Simulation summary

Crystal, System, Method, Remark, Mean rate of pure mass-difference scattering of phonons by defects at 1.5 THz [ns⁻¹], Mean rate of pure mass-difference scattering of phonons by defects at 2 THz [ns⁻¹], Mean rate of pure mass-difference scattering of phonons by defects at 3 THz [ns⁻¹], Mean rate of pure mass-difference scattering of phonons by defects at 4 THz [ns⁻¹], Mean rate of pure mass-difference scattering of phonons by defects at 6 THz [ns⁻¹]
monoclinic Ga₂O₃, "Mn substitutional on Ga (MnGa), octahedrally coordinated Ga site, +1 charge state, spin with 3 unpaired electrons, without carrier scattering, 1e20 cm⁻³ defects", HSE06 (partly with r2SCAN force constants) + T-matrix and Boltzmann transport, the same calculation in r2SCAN missed its lab check on dopants that give free carriers; leaves out scattering by the defect's spin or reorientation, 0.019, 0.070, 0.36, 3.1, 5.7